Sn migration by the vacancy mechanism in RhSi in Pnma (on Si's site, paired with a vacancy of Si, axes b < a < c) was studied in r2SCAN, where its Q_Bader(Sn), lowest-energy state equals 0.74 e, its local magnetic moment on Sn in the most stable configuration equals 0 μB, its relaxation volume in the lowest-energy state equals 4.9 Å^3, its minimum Sn-Rh distance in the ground state equals 2.54 Å and its minimum Sn-Si distance in the ground state equals 2.70 Å.